Task: estimate the r²SCAN result for an O atom (neighbours Ga at 1.83 Å (which has 4 O), Zn at 1.98 Å (4 O), Zn at 2.15 Å (4 O); 2.41 Å from the defect) at interstitial H (charge 0; as H on metal; nearest metals Zn at 1.7 Å, Zn at 1.9 Å, Zn at 2.7 Å, In at 2.8 Å and Zn at 2.8 Å) in amorphous In-Ga-Zn oxide (In:Ga:Zn = 1:3:2) (remark: a learned potential made the glass; this form is never the stable one in HSE06).
Answer: one-third of the trace of the ¹⁷O hyperfine tensor -42.7 MHz, principal ¹⁷O HFCC (smallest in magnitude) -24.5 MHz, ¹⁷O hyperfine principal value (intermediate in magnitude) -24.7 MHz and largest-magnitude principal value of the ¹⁷O hyperfine tensor -78.9 MHz

Q: What does r²SCAN give for an O atom (neighbours Zn at 1.92 Å (which has 4 O), In at 2.16 Å (5 O), In at 2.38 Å (4 O), In at 2.41 Å (6 O); 2.63 Å from the defect) at an O vacancy holding one H (charge 0; as H on metal; the missing O was bonded to 2 In and 2 Zn; nearest metals In at 2.1 Å, Zn at 2.4 Å, In at 2.4 Å, Zn at 2.6 Å and Ga at 4.1 Å) in a-InGaZnO4 at a low density of 5.24 g/cm³ (remark: not checked against measurements; a learned potential made the glass; this form is never the stable one in HSE06)?
A: The one-third of the trace of the ¹⁷O hyperfine tensor is -52.0 MHz, the principal ¹⁷O HFCC (smallest in magnitude) is -40.4 MHz, the ¹⁷O hyperfine principal value (intermediate in magnitude) is -40.9 MHz and the largest-magnitude principal value of the ¹⁷O hyperfine tensor is -74.8 MHz.

Q: What does r²SCAN give for an O atom (neighbours Ga at 1.81 Å (which has 4 O), Ga at 1.85 Å (3 O), Zn at 2.00 Å (4 O); 2.78 Å from the defect) at an O vacancy (charge +1; the missing O was bonded to 1 In, 2 Ga and 1 Zn; nearest metals Ga at 1.7 Å, Zn at 2.2 Å, In at 2.6 Å, Ga at 2.8 Å and Ga at 3.1 Å) in amorphous In-Ga-Zn-O (In:Ga:Zn = 1:3:6) (remark: not checked against measurements; a learned potential made the glass; this form is never the stable one in HSE06)?
A: The one-third of the trace of the ¹⁷O hyperfine tensor is -34.5 MHz, the principal ¹⁷O HFCC (smallest in magnitude) is -25.0 MHz, the ¹⁷O hyperfine principal value (intermediate in magnitude) is -25.4 MHz and the largest-magnitude principal value of the ¹⁷O hyperfine tensor is -53.1 MHz.

Task: estimate the HSE06 on r²SCAN geometries result for an O atom (neighbours Zn at 1.81 Å (which has 3 O), Zn at 1.97 Å (4 O), In at 2.08 Å (4 O); 3.97 Å from the defect) at an O vacancy holding one H (charge 0; as H on metal; the missing O was bonded to 3 In and 1 Zn; nearest metals Zn at 1.9 Å, In at 2.2 Å, In at 2.8 Å, In at 3.4 Å and Zn at 3.8 Å) in amorphous In-Ga-Zn-O (In:Ga:Zn = 1:1:2) (remark: not checked against measurements; a learned potential made the glass; this form is never the stable one in HSE06).
Answer: one-third of the trace of the ¹⁷O hyperfine tensor -50.6 MHz, principal ¹⁷O HFCC (smallest in magnitude) -28.2 MHz, ¹⁷O hyperfine principal value (intermediate in magnitude) -28.8 MHz and largest-magnitude principal value of the ¹⁷O hyperfine tensor -94.8 MHz

Task: estimate the r²SCAN result for an O atom (neighbours Ga at 1.89 Å (which has 4 O), Ga at 1.89 Å (4 O), Ga at 1.90 Å (4 O); 2.45 Å from the defect) at an O vacancy (charge +1; the missing O was bonded to 3 Ga; nearest metals Ga at 1.8 Å, Ga at 2.0 Å, Ga at 2.3 Å, Ga at 3.2 Å and Ga at 3.7 Å) in gallium zinc oxide (amorphous, 5 Ga per 1 Zn) (remark: not checked against measurements; a learned potential made the glass; this form is never the stable one in HSE06).
Answer: one-third of the trace of the ¹⁷O hyperfine tensor -81.0 MHz, principal ¹⁷O HFCC (smallest in magnitude) -71.0 MHz, ¹⁷O hyperfine principal value (intermediate in magnitude) -72.0 MHz and largest-magnitude principal value of the ¹⁷O hyperfine tensor -101 MHz

Q: What does r²SCAN give for an O atom (neighbours Ga at 1.75 Å (which has 3 O), Ga at 1.78 Å (4 O); 3.68 Å from the defect) at an O vacancy holding one H (charge 0; as H on metal; the missing O was bonded to 2 Ga and 2 Zn; nearest metals Zn at 1.9 Å, Ga at 2.1 Å, Ga at 2.1 Å, Zn at 2.3 Å and Zn at 3.2 Å) in gallium zinc oxide (amorphous, 1 Ga per 1 Zn) (remark: not checked against measurements; a learned potential made the glass; this form is never the stable one in HSE06)?
A: The one-third of the trace of the ¹⁷O hyperfine tensor is -22.3 MHz, the principal ¹⁷O HFCC (smallest in magnitude) is 4.4 MHz, the ¹⁷O hyperfine principal value (intermediate in magnitude) is 5.1 MHz and the largest-magnitude principal value of the ¹⁷O hyperfine tensor is -76.4 MHz.

Task: estimate the r²SCAN result for an O atom (neighbours Ga at 1.88 Å (which has 3 O), In at 2.17 Å (5 O), In at 2.18 Å (6 O), Zn at 2.44 Å (6 O); 3.19 Å from the defect) at an O vacancy holding one H (charge 0; as H on metal; the missing O was bonded to 3 In and 1 Ga; nearest metals Ga at 1.8 Å, In at 2.4 Å, In at 2.5 Å, In at 2.6 Å and Ga at 3.4 Å) in amorphous In-Ga-Zn-O (In:Ga:Zn = 2:1:2) (remark: not checked against measurements; a learned potential made the glass; it may ionize in a larger cell; this form is never the stable one in HSE06).
Answer: one-third of the trace of the ¹⁷O hyperfine tensor -51.7 MHz, principal ¹⁷O HFCC (smallest in magnitude) -40.6 MHz, ¹⁷O hyperfine principal value (intermediate in magnitude) -41.0 MHz and largest-magnitude principal value of the ¹⁷O hyperfine tensor -73.4 MHz